Computed values

compound & space group & system & theory & result \\
\hline
trigonal Ti4ZnCuN3 & P3m1, #156 & (01-12) surface & r²SCAN & surface energy per unit area 1.66 J m⁻² \\
tetragonal ordered Ba0.5Sr0.5O2 & P4/mmm, #123 & - & HSE & theoretical minimum direct band gap 4.08 eV; theoretical band gap in the presence of spin-orbit coupling 4.07 eV; density ρ 5.20 g/cm3; ΔE vs. competing phases 45 meV/atom \\
monoclinic Ta17TiMnLi17O36 & Cm, #8 & - & HSE & theoretical VBM–CBM gap 0.52 eV \\
orthorhombic MnSi2 & Cmce, #64 & - & r²SCAN & volume per atom 13.0 Å3/atom \\